First-principles data

crystal  space group  case  functional  result
TaS2  -  sheet, +3% biaxial strain in its plane  GGA-PBEsol  density of states within about 0.2 eV of the Fermi level 0.561 states/eV per atom; energy relative to the unstrained cell 20.35 meV/atom; mean in-plane stress, positive in tension 3.251 N/m
VO2(R)  -  +3% [100] uniaxial strain, lateral dimensions fixed  GGA-PBE  density of states within about 0.2 eV of the Fermi level 0.492 states/eV per atom; spin polarisation near the Fermi level 97.75 %; largest spin moment on one atom 1.188 μB
AuInO2  R-3m, rhombohedral  uniaxial [11-20] strain of -2%  GGA-PBEsol  density of states within about 0.2 eV of the Fermi level 0.156 states/eV per atom; mean Fermi velocity 2.041 10⁵ m/s; energy relative to the unstrained cell 2.469 meV/atom; uniaxial stress, positive in tension -2.491 GPa
ordered Hf0.5Zr0.5  P-6m2, hexagonal  biaxially strained by -4.5% in the (0001) plane, cell otherwise fixed  DFT-LDA  density of states within about 0.2 eV of the Fermi level 1.036 states/eV per atom; mean Fermi velocity 3.241 10⁵ m/s